| Formula | Space group | System | Theory | Remark | Result |
|---|---|---|---|---|---|
| H-terminated 2×1 diamond(100) surface (one H per dimer atom) carrying 3.0 adsorbed HF per nm² | - | 1.01 nm² cell | r²SCAN+rVV10 | a rebuilt layer, which a real surface needn't reach; from a provisional projection | mean H-F ICOHP for added hydrogen bonded to 1 F -9.21 eV; mean ICOBI per H–F bond, added H with 1 F neighbors 0.64 |
| wurtzite AlN | - | (Si<sub>Al</sub>–O<sub>N</sub>) defect complex, charge +1, spin 1/2, about Cs symmetry, nucleus: Al with 4 N at 1.87 to 1.90 Å, 6.38 Å from the atom with the most spin, mean of 2 alike | DD-PBE0 on HSE06 geometries | this charge is never the stable one; rough, as it's sensitive to the k-mesh; the isotropic part lacks core polarization | a<sub>iso</sub>(²⁷Al) 5.79 MHz; ²⁷Al anisotropic hyperfine constant b (A∥ = a + 2b) -0.13 MHz |
| the aqueous reaction Si(CH3)2(CH2Cl)(OSiH3) + H2O → Si(OH)(CH3)2(CH2Cl) + SiH3(OH) | - | undissociated molecules at 1 mol/L in pure water, no explicit solvent | ωB97M-V/C-PCM//B3LYP-D4 | checked against only a few measurements | ΔG<sub>rxn</sub> at 25 °C 7.9 kJ/mol |
| gas-phase dissociative electron attachment e⁻ + InMe(OtBu) → In(OtBu)⁻ + CH3 | - | - | CCSD(T)//ωB97X-D3(BJ) | not checked against measurements | thermodynamic energy threshold E<sub>thr</sub> at 0 K 0.45 eV |
| wurtzite GaN | - | Sr<sub>Ga</sub>, charge -1 | DFT (r2SCAN) | - | ⟨q<sub>Bader</sub>⟩ over 3 N atoms at 2.3 Å from the defect centre -1.67 e; net atomic charge from Bader analysis for one N atom 2.4 Å from the center of the defect -1.68 e; net atomic charge from Bader analysis for one N atom 3.1 Å from the center of the defect -1.62 e; ⟨q<sub>Bader</sub>⟩ over 3 Ga atoms at 3.2 Å from the defect centre 1.60 e; ⟨q<sub>Bader</sub>⟩ over 7 Ga atoms at 3.3 Å from the defect centre 1.60 e |
| amorphous mixed oxide of indium, gallium and zinc in the atomic proportions 5:1:6 | - | In atom (bonded to 5 O; 2.83 Å from the defect) at an O vacancy (charge +2; the missing O was bonded to 3 In and 1 Ga; nearest metals In at 2.4 Å, In at 2.5 Å, Ga at 2.6 Å, In at 2.8 Å and Zn at 3.4 Å) | LAK on r²SCAN geometries | such values missed their lab check, which had only other elements; a learned potential made the glass | quadrupole coupling constant C_Q of ¹¹⁵In 252 MHz |
| the aqueous oxidation of the Ge-H bond of GeH2(GeH3)-H (a cluster model of germanium) by H2O2 with NH3 | - | 3 further explicit waters, etchant at 1 mol/L, its parts already together, one-step oxidation | ωB97M-V/SMD//B3LYP-D4 | this method missed its lab check | ΔG<sub>RC</sub> relative to isolated reactants (T = 25 °C) 27.4 kJ/mol; Gibbs free energy of the product complex relative to the separated reactants at 25 °C -330.5 kJ/mol |
| zinc-blende CdTe | F-43m | Ta<sub>Cd</sub>, net spin 1 μB at charge +2 and 2 μB at charge +1 | DD-r²SCAN | such values missed their lab check | emission FWHM at 0 K for electron capture in charge state +2 0.15 eV; photoluminescence linewidth at 0 K for recombination of a valence-band hole with the defect in charge state +1 0.14 eV |
| α-quartz SiO<sub>2</sub> | - | (Hf<sub>Si</sub>–C<sub>Si</sub>) defect complex, charge +1, spin 1/2, about C1 symmetry, nucleus: Si with 4 O at 1.60 to 1.62 Å, 3.38 Å from the atom with the most spin | DD-PBE0 on HSE06 geometries | the isotropic part lacks core polarization | A<sub>iso</sub>(²⁹Si) 1.33 MHz; ²⁹Si anisotropic hyperfine parameter b (with A∥ = a + 2b) -0.49 MHz |
| amorphous SiOC (9 at.% C, no H, modeled as Si<sub>42</sub>C<sub>10</sub>O<sub>64</sub>) | - | reaction Si-O + HBr → Si-Br + H-O of one molecule with one Si-O bond, mean over 3 typical bonds | rev-vdW-DF2 on r²SCAN+rVV10 geometries | barely checked against measurements; the glass is a bond-switching model; probably about 0.2 eV too low, to judge by coupled cluster on molecules; at some sites the attacked bond doesn't fully break | saddle-point energy (isolated molecule + pristine glass taken as zero) 1.90 eV; transition-state energy above the molecule's lowest state beside the bond 2.31 eV |
| Ru vacancy in a stack of amorphous Al2O3 between Ru(0001) electrodes | - | 4.2 Å inside the electrode from interface 1, at a site bonded to 12 Ru, 10.5×10¹³ per cm² | DFT-PBEsol | one site in one model; only its sign was checked against measurements | shift of the metal/oxide barrier for electrons (positive toward higher effective work function) 0.01 eV |
| Co/Cu(111) (single adatom, 3% biaxial compression) | - | - | r²SCAN+rVV10 | - | d<sub>min</sub>(adatom–Cu) at the lowest-energy adsorption site 2.37 Å; adatom z coordinate at its ground-state site, with the clean surface's topmost atom at z = 0 1.84 Å; q<sub>Bader</sub> at the most stable adsorption site 0.25 e; size of the adatom's Hirshfeld spin moment at its lowest-energy binding site 2.09 μB; ΔE<sub>hcp</sub>-fcc 0.017 eV |